transition-state theory on r2SCAN+rVV10 (no better than guessing on published processes) gives the initial uptake of MoO2Cl2 after the inhibitor butylphosphonic acid (100 Pa; a layer with a one-molecule gap in each cell wherever it stays) on bare Mo(110) versus amorphous TiO2 with 4.1 OH per nm² (precursor at 10 Pa) (remark: this method missed its lab check on sticking probabilities; first steps on ideal surfaces, not a film's selectivity; one patch of a glass that a learned potential made; this approach missed its lab check on selectivity) a log10 of the uptake rate ratio of Mo(110) to TiO2 at 250 °C of 4.1.

DFT-r2SCAN predicts that a Ni-on-Ga substitution (Ni_Ga) in zinc-blende gallium phosphide in F-43m, No. 216 has a number of singly occupied orbitals in the 0 charge state of 3, a number of singly occupied orbitals in the -1 charge state of 2, a number of singly occupied orbitals in the -2 charge state of 1, a number of singly occupied orbitals in the -3 charge state of 0.0, a Ni local moment for q = 0 (PAW sphere) of 1.27 Bohr magnetons and a Ni local moment for q = -1 (PAW sphere) of 1.08 Bohr magnetons.

unimolecular rate theory on ωB97M(2)//PBE0-D3(BJ) gives gaseous SiI3CH3 (10 Pa in 100 Pa of N2) (remark: the same calculation in ωB97M-V missed its lab check on main-group rates) a log10 of the upper limit to the total single-step unimolecular decomposition rate in s⁻¹ at 100 °C of -24.4, a log10 of the upper limit to the total single-step unimolecular decomposition rate in s⁻¹ at 200 °C of -15.5, a log10 of the upper limit to the total single-step unimolecular decomposition rate in s⁻¹ at 300 °C of -9.8, a log10 of the upper limit to the total single-step unimolecular decomposition rate in s⁻¹ at 400 °C of -5.8 and a temperature at which the upper bound on the total single-step unimolecular decomposition rate constant reaches 0.01 s⁻¹ of 545 °C.

DFT (LDA) gives Te-substituted rutile TiO2 (2 Te_Ti per 8-f.u. cell) (one special quasirandom structure, stress-free, monoclinic Cm, axes of the ideal rutile cell ordered a ≤ b) (remark: not checked against measurements) a unit-cell edge length a of 4.640 Å, a b-axis lattice constant of 4.640 Å, a c of 3.050 Å, a formula unit volume Vfu of 32.83 Å³ and a largest absolute difference between a cell angle and 90° of 0.1 °.